{"formula": "ScRu2Ga2", "sg": "P4/mbm", "case": "(100) surface, 10.6 Å film", "xc": "DFT (PBEsol)", "calculated band gap [eV]": 0.00}
{"formula": "La6InSn2", "sg": "P-62m", "case": "(10-10) surface, 22.6 Å film", "xc": "PET-OMat-S (machine-learned potential)", "surface energy [J/m2]": 0.70}
{"formula": "Nb3MoN4", "sg": "P-6m2", "xc": "DFT (PBEsol)", "density of states within about 0.4 eV of the Fermi level [states/eV per atom]": 0.338}
{"formula": "triclinic Hg4Mg2S2Te3Se", "sg": "P1", "xc": "optPBE-vdW", "remark": "doubtful: it includes the strain energy of another functional's geometry", "formation energy [eV/atom]": -0.44}
{"formula": "triclinic V2Se3 (100) surface", "sg": "P-1", "case": "d_slab = 12.3 Å", "xc": "HSEsol", "remark": "not the ground state", "magnetic moment [μB/atom]": 0.80}
{"formula": "trigonal Ti3HfC2As2", "sg": "P3m1", "xc": "PET-MAD-S 1.6 (machine-learned potential)", "formation energy [eV/atom]": -1.10}
{"formula": "monoclinic VLaOSe2", "sg": "C2/m", "case": "Mn-on-vanadium substitution (Mn_V) (12-fold site), sublattice concentration 1/6", "xc": "DFT (PBEsol)", "substitution energy [eV]": 0.84}
{"formula": "tetragonal BeMgSi2P4", "sg": "I-4", "case": "Au-on-Mg substitution (AuMg), sublattice concentration 1/4", "xc": "HSE06 hybrid DFT", "calculated widest gap near the Fermi level [eV]": 1.475, "calculated gap between filled and empty levels [eV]": 0.000}
{"formula": "hexagonal CuMg5 (10-10) surface", "sg": "P-62m", "case": "d_slab = 9.2 Å", "xc": "rVV10", "work function [eV]": 3.63}
{"formula": "Al2GaPAs2", "sg": "Imm2", "case": "(010) surface, 11.9 Å film", "xc": "HSE06@PBE", "electron affinity [eV]": 3.89}
{"formula": "monoclinic W3TaS4Se4", "sg": "Pm", "xc": "rVV10", "density of states within about 0.4 eV of the Fermi level [states/eV per atom]": 0.309}
{"formula": "monoclinic YHOSe (110) surface", "sg": "P21/m", "case": "d_slab = 12.5 Å", "xc": "DFT-LDA", "remark": "doubtful: it includes the strain energy of another functional's geometry", "surface energy [J/m2]": 1.00}
{"formula": "orthorhombic HgMnCu4Ge2Te8", "sg": "Amm2", "xc": "DFT (PBEsol)", "magnetic moment [μB/atom]": 0.29}
{"formula": "Hf4ZnGeC2", "sg": "P-6m2", "case": "Ti substituting for Hf (site 2 of 2), 1 in 16", "xc": "HSE06 hybrid DFT", "substitution energy [eV]": 0.11}
{"formula": "orthorhombic ZnAg2Mg5", "sg": "Pbam", "case": "neutral Ag vacancy (VAg), 32-site supercell, all Δμ = 0 relative to the elemental phases", "xc": "DFT-LDA", "remark": "doubtful: it includes the strain energy of another functional's geometry", "formation energy [eV]": 0.84}
{"formula": "orthorhombic Cu5Pt2Mn", "sg": "Pbam", "case": "neutral Pt vacancy (VPt), supercell size: 32 atoms", "xc": "DFT (PBEsol)", "density of states within about 0.4 eV of the Fermi level [states/eV per atom]": 0.371, "spin polarisation near the Fermi level [%]": -3.94, "net spin moment of the cell [μB]": 0.104, "largest spin moment on one atom [μB]": 3.719}